Calculated properties

Task: estimate the B3LYP-D4/C-PCM result for the first intermediate of Si-N bond cleavage by H3PO4 in the silicon nitride cluster model Si(NHSiH3)F2-NHSiH3 in water (3 further explicit waters, etchant at 1 mol/L, associative path; at this point: adduct).
Answer: Si-O distance (new bond) 1.942 Å and angle between the new bond and the bond to the leaving group 87 degrees

Task: estimate the PBEsol result for the band of the antisymmetric Al-Cl stretch of Cl bonded to Al (mixed with the Al-O stretch of OH bonded to Al and Si; one mode per cell) at the reacting site after the step O-SiMe3* + AlCl3 → O-AlCl2* + SiMe3Cl (earlier: SiMe3(NMe2) binds at O-H and loses NMe2 as HNMe2) on (101)-oriented alpha-cristobalite SiO2 with 4.9 Q3 Si-OH surface sites per nm² (1.6 nm² surface cell) (remark: the product may have lower forms).
Answer: mean length of the stretching bonds 2.132 Å

Q: What does HSE06 give for the Vac(In)–W(In) pair in c-In2O3 (charge +1, spin 1/2, on the In site with 6 O at a mean 2.18 Å and the In site with 6 O at a mean 2.19 Å, about C1 symmetry, nucleus: In with 6 O at 2.10 to 2.27 Å, 2.22 Å from the atom with the most spin) (remark: this charge is never the stable one; the sign means little, as η is near 1)?
A: The quadrupole coupling eQVzz/h of ¹¹⁵In is 188 MHz and the field-gradient asymmetry η is 0.99.

Q: What does r2SCAN with semicore states give for an O atom (bonded to 2 Ga and 1 Zn at 1.82 to 2.00 Å) in gallium zinc oxide (amorphous, 1 Ga per 5 Zn) (pristine, quenched model 7) (remark: such values missed their lab check; a learned potential made the glass)?
A: The quadrupole coupling C_Q of ¹⁷O is 4.75 MHz.

Q: What does HSE06 give for an O-vacancy center plus extra N in the near-interface region of the GeO2/Ge(001) structure (distance from interface 1 into the amorphous GeO2: 0.4 Å) (remark: one site in one model; not checked against measurements)?
A: The binding energy (positive if bound) relative to a free N atom (charge +1 before and after) is 4.50 eV, the binding energy (positive if bound) relative to a free N atom (charge 0 before and after) is 3.94 eV, the binding energy (positive if bound) relative to a free N atom (charge -1 before and after) is 4.98 eV, the binding energy (positive if bound) relative to a free N atom (Fermi level at the VBM of Ge) is 4.07 eV, the binding energy (positive if bound) relative to a free N atom (Fermi level at mid-gap of Ge) is 4.30 eV and the binding energy (positive if bound) relative to a free N atom (Fermi level at the CBM of Ge) is 4.64 eV.

Q: What does rev-vdW-DF2 give for the reaction Si2Cl6* → 2 SiCl3* on Si-terminated tetragonal MoSi2(112) precovered with 1.8 C6H6 per nm² (supercell area of 1.65 nm²) (remark: this method missed its lab check on clean surfaces' barriers; only an estimate, as no saddle converged; further bonds break past the saddle)?
A: The activation barrier from the adsorbed reactant is 1.05 eV and the energy of the transition state relative to the gas-phase reactant is 0.31 eV.

Task: estimate the LAK on r2SCAN geometries result for a Zn atom (bonded to 4 O at 1.88 to 2.09 Å) in amorphous In-Ga-Zn oxide (In:Ga:Zn = 2:1:3) (defect-free, quenched sample 4) (remark: such values missed their lab check; a learned potential made the glass).
Answer: quadrupole coupling C_Q of ⁶⁷Zn -22.9 MHz

Q: What does PBE0-D3(BJ)/SMD//B3LYP-D4 give for Si–Si scission by NH2O⁻(aq) at SiF-Si in a Si(111) cluster model (corner site, H-terminated Si10 cage) (microsolvated by 3 extra waters, 1 mol/L etchant, associative route) (remark: this method missed its lab check)?
A: The Gibbs energy of the product complex relative to the separated reactants (25 °C) is -74.6 kJ/mol.

Q: What does LDA give for MgO:Be (rock salt, 8 Be_Mg in 16 f.u.) (lowest-energy arrangement among those sampled, no residual stress, space group I41/a, pseudocubic axes a ≤ b ≤ c, single domain, 0 K, constant-strain conditions) (remark: the same calculation in r2SCAN+rVV10 missed its lab check; the rock-salt cell is probably only metastable; the rock-salt cell is far from its ideal form; r2SCAN+rVV10 misses the rise in permittivity seen in real (Be,Mg)O films)?
A: The mean static permittivity is 8.27, the static permittivity along a is 8.01, the static permittivity along b is 8.41 and the static permittivity along c is 8.41.

Q: What does ωB97X-D3(BJ) give for the transition state of the gas-phase ligand exchange SiH2I2 + Al(N(CH3)2)3 → SiH2IN(CH3)2 + Al(N(CH3)2)2I (S = 0 pathway)?
A: The magnitude of the imaginary frequency is 31 cm-1 and the total Hirshfeld charge on the first reactant's atoms is 0.18 e.

Q: What does detailed balance with unit sticking on r2SCAN+rVV10//rev-vdW-DF2 give for HfCpCl3 adsorbed on Hf/N-terminated HfN(100) (remark: the same calculation in rev-vdW-DF2 missed its lab check on binding energies)?
A: The log10 of the desorption rate constant in s⁻¹ (200 °C) is -23.4, the log10 of the desorption rate constant in s⁻¹ (300 °C) is -16.0 and the log10 of the desorption rate constant in s⁻¹ (400 °C) is -10.9.

Q: What does HSE06 give for the Cu(Al) defect in cubic ordered Ga0.25Al0.75P (space group P-43m, cubic) (chemically ordered alloy) (remark: this method missed its lab check)?
A: The lowest stable charge is -2 e.

Task: estimate the HSE06-D3(BJ)//r2SCAN+rVV10 result for the etch step (*Si)3Si(CH3) + HCl(g) → (*Si)3SiCl + CH4(g) (HCl replacing CH3) on Si(111):CH3 (one CH3 bound to each first-layer Si) (cell area 1.15 nm²) (remark: r2SCAN+rVV10 missed its lab check on barriers; a lower path may exist).
Answer: activation barrier (from the adsorbed state) 2.19 eV, transition-state energy (relative to the separated reactants) 2.04 eV, reverse barrier (from the adsorbed products) 3.42 eV and overall barrier (largest rise from any state to a later one, desorption included) 2.19 eV

Task: estimate the HSE06 result for the Na(i) defect in cubic ZnS (at the energy minimum of the migration path) (remark: not checked against measurements).
Answer: relaxation volume (charge +1, Fermi level at the valence band top) 16.1 Å³ and relaxation volume (charge +1, Fermi level at the conduction band bottom) 26.2 Å³

Task: estimate the PBEsol on HSE06 geometries result for the W(Hf)–La(Zr) pair in ordered Hf0.5Zr0.5O2 (space group Pc, monoclinic) (polar orthorhombic phase, Hf and Zr in alternate (001) planes, charge -2, spin 3/2, about C1 symmetry, nucleus: O with 1 Hf at 2.05 Å, 1 W at 2.11 Å, 1 Zr at 2.18 Å and 1 La at 2.83 Å, 2.11 Å from the atom with the most spin).
Answer: isotropic ¹⁷O hyperfine coupling a -1.02 MHz, axial ¹⁷O hyperfine coupling b (A∥ = a + 2b) 1.87 MHz and net spin on the atom (in its Voronoi cell) 0.119 electrons

Task: estimate the PBEsol (partly with r2SCAN force constants) + T-matrix and Boltzmann transport result for the Ba(Zn) defect in B4 ZnO (with 1 × 10²⁰ cm⁻³ of charge-neutral defects) (remark: the same calculation in r2SCAN missed its lab check; the longest shear waves are probably too slow).
Answer: mean phonon-defect scattering rate from the mass change alone (0.5 THz) 0.016 ns⁻¹ and mean phonon-defect scattering rate from the mass change alone (1 THz) 0.29 ns⁻¹